First-principles data

[r2SCAN] RhPdSi in F-43m: net magnetic moment = 0.00 μB/atom
[r2SCAN] BiNb₆Te in P4/nmm, No. 129: net magnetic moment = 0.00 μB/atom
[r²SCAN+D4] Sc6TaTe7I7 in P-3 (remark: the magnetic order is undecided): net magnetic moment = 0.10 μB/atom
[r2SCAN] FeO₆Sr₂Ti in I4/m, No. 87: net magnetic moment = 0.00 μB/atom
[r²SCAN+rVV10] CaMgSeTe in P6₃mc, No. 186: net magnetic moment = 0.00 μB/atom
[r2SCAN] AuNiSn₈ in C222, No. 21: net magnetic moment = 0.00 μB/atom
[r²SCANh] CuS₂Ti in R3m, No. 160: net magnetic moment = 0.00 μB/atom
[r2SCAN] B₂CY in Pbam, No. 55: net magnetic moment = 0.00 μB/atom
[r2SCAN] Co₉S₂Se₆ in Fm3̄m, No. 225: net magnetic moment = 0.00 μB/atom
[r2SCAN] Mo3NiB3 in Cmcm: net magnetic moment = 0.00 μB/atom
[r2SCAN] Ag₇B₂GaPt₁₀ in Cm, No. 8: net magnetic moment = 0.00 μB/atom
[r²SCAN+rVV10] As₂Se₆Zn₃ in I4̄3m, No. 217: net magnetic moment = 0.00 μB/atom
[r2SCAN] Al₂B₂HN₂O₁₀PSi₂ in P1, No. 1: net magnetic moment = 0.00 μB/atom
[r2SCAN] Ba2LaC10O3 in Pmmn: net magnetic moment = 0.00 μB/atom
[r2SCAN] SnW₃ in P4/nmm, No. 129: net magnetic moment = 0.00 μB/atom
[r²SCAN+U] BaCoO2 in Cmmm: net magnetic moment = 0.00 μB/atom